a free-standing (001) film of 9 cation layers cut from rutile (P42/mnm) TiO2, bare by r2SCAN+rVV10 (remark: not checked against measurements) => surface stress f along the 4.58 Å cell axis (f > 0 for tension) 1.28 N/m, in-plane surface stress normal to the 4.58 Å lattice vector (positive = tensile) 1.28 N/m, magnitude of the surface shear stress along the 4.58 Å cell edge 3.54 N/m